{"compound": "triclinic Gd2Ge2O7", "space_group": "#2", "method": "r2SCAN meta-GGA", "Bader volume averaged over Gd sites [Å3]": 14.4, "Bader volume averaged over Ge sites [Å3]": 7.8, "Bader volume averaged over O sites [Å3]": 14.3}
{"compound": "tetragonal LaCuTa2O7Cl", "space_group": "#123", "method": "r2SCAN meta-GGA", "Bader volume averaged over La sites [Å3]": 17.0, "Bader volume averaged over Cu sites [Å3]": 11.2, "Bader volume averaged over Ta sites [Å3]": 9.4, "Bader volume averaged over O sites [Å3]": 14.1, "Bader volume averaged over Cl sites [Å3]": 29.8}